{"compound": "gas-phase reaction [Al(SH)3]2 → 2 Al(SH)3", "method": "a collision-limit estimate on ωB97M-V//PBE0-D3(BJ)", "remark": "not checked against measurements", "upper bound on log10(k∞/s⁻¹) at 200 °C": 3.7, "upper bound on log10(k∞/s⁻¹) at 300 °C": 6.4, "upper bound on log10(k∞/s⁻¹) at 400 °C": 8.3}